According to r2SCAN+rVV10//rev-vdW-DF2, HCOOH(ads) → HCOO(ads) + H(ads) on Mo(321) at a Br precoverage of 6.3 nm⁻² (1.11 nm² of surface per periodic cell) (remark: the same calculation in rev-vdW-DF2 missed its lab check on clean surfaces' barriers; any barrier to entering the layer is left out) has an ETS relative to the gas-phase reactant of -0.80 eV.
At the r2SCAN+rVV10//rev-vdW-DF2 level, the reaction HCOOH* → COOH* + H* on Ru(0001) precovered with 5.9 CH3 per nm² (1.02 nm² cell) (remark: the same calculation in rev-vdW-DF2 missed its lab check on clean surfaces' barriers; any barrier to entering the layer is left out) shows an ETS relative to the gas-phase reactant of -0.55 eV.
At the rev-vdW-DF2 level, the surface reaction HCOOH* → HCO* + OH* on the (111) facet of Rh precovered with 1.3 acac nm⁻² (1.57 nm² cell, acac: acetylacetonate) (remark: this method missed its lab check on clean surfaces' barriers; the barrier may be too high, as the path starts above the reactants' lowest state; any barrier to entering the layer is left out) shows an ETS relative to the gas-phase reactant of -0.24 eV.
At the RPBE//rev-vdW-DF2 level, the reaction RuCp2* → Ru(cyclo[CCHCHCHCH])(Cp)* + H* on Al-terminated RuAl(100) precovered with 16.1 H per nm² (1.61 nm² of surface per periodic cell) (remark: the barrier may be too high, as the path starts above the reactants' lowest state; the barrier may be too low, as DFT didn't follow the whole path; any barrier to entering the layer is left out) shows an ETS relative to the gas-phase reactant of 0.49 eV.
According to RPBE//rev-vdW-DF2, the reaction Ir(CH2CHCHCH2)(Cp)* → Ir(Cp)* + CH2CHCHCH2* on Ir(111) precovered with 7.4 O per nm² (1.61 nm² of surface per periodic cell) (remark: DFT didn't follow the whole path) has an ETS relative to the gas-phase reactant of 1.39 eV.
According to rev-vdW-DF2, CoH(PF3)4* → Co(PF3)4* + H* on Co-precovered Co/Si-terminated CoSi(100) (20.5 Co/nm²) (1.56 nm² of surface per periodic cell) (remark: this method missed its lab check on clean surfaces' barriers) has an ETS relative to the gas-phase reactant of -0.54 eV.
According to RPBE//rev-vdW-DF2, the elementary step SiH3CH3(ads) → SiH2CH3(ads) + H(ads) on CH3-precovered (7.6 nm⁻²) δ-Ni2Si(100) with Ni termination, indexed in the b < a < c setting (1.05 nm² of surface per periodic cell) (remark: the layer rearranges into a higher form than its reference, and a lower one may exist; the search may have missed a lower arrangement of the layer; getting through the layer probably has a higher barrier) has an ETS relative to the gas-phase reactant of 1.71 eV.
According to rev-vdW-DF2, the reaction Cu(P(CH3)3)(Cp)* → Cu(cyclo[CCHCHCHCH])(P(CH3)3)* + H* on Al/Cu-terminated θ-CuAl2(101) (remark: this method missed its lab check) has an ETS relative to the gas-phase reactant of -0.56 eV.
According to r2SCAN+rVV10//rev-vdW-DF2, the dissociation of WO2* into WO* and O* on the Si-terminated (112) surface of tetragonal WSi2 precovered with 16.9 Si/nm² (1.24 nm² of surface per periodic cell) (remark: the same calculation in rev-vdW-DF2 missed its lab check on clean surfaces' barriers; the layer has a lower arrangement that the search missed; the surface itself rearranges) has an ETS relative to the gas-phase reactant of -5.46 eV and a coverage-induced shift of the transition-state energy from its clean-surface value, both relative to the gas phase of -0.60 eV.